DFT results

MoReSe$_{4}$, sheet, biaxial in-plane strain ε = +1% by WC => work function 4.32 eV
Pb3C2Ge (P3m1) by rev-vdW-DF2 => density 8.604 g/cm³, mean distance to the nearest neighbour 2.387 Å, lattice constant a 3.940 Å, lattice constant c 20.62 Å, mean distance from the Pb site to its first shell of neighbours 2.365 Å
CoPtNi (Imm2) by DFT (PBEsol) => volume 12.1 Å³/atom
ordered MoS$_{0.5}$Se$_{1.5}$, sheet, ε = +3% along the shortest lattice translation, zero transverse strain by HSE06@PBE (remark: doubtful) => ionization potential 5.44 eV